Computed values

compound	space group	system	measured	method	remark	computed minimum direct energy gap [eV]
Ba2OTe	R-3m	+1.5% biaxial strain in the (11-20) plane	unstrained Ba2OTe (P4/nmm): optical gap 3.0 eV (approximate value)	HSE06@PBE	-	2.204
GeSi$_2$O$_6$	C2	-	-	PW91	-	4.957
Mo$_4$Se$_3$S$_5$	Cm	-3.6% biaxial (100) strain at constant perpendicular cell length	-	r2SCAN+D3(BJ)	-	1.289
Na4PbO3	Cc	-	-	PBEsol0	-	3.877
SnGeTe$_2$	Pmc2$_1$	-	-	rVV10	doubtful	0.534
lead zirconium hafnium oxide Pb$_2$ZrHfO$_6$	Pmm2	-	-	LDA	-	2.494
RbKCl2	P4/mmm	+1.5% uniaxial strain along [100], other dimensions held	-	PW91	-	4.949
Cd3S2Te	P3m1	-	-	HSE06	-	0.699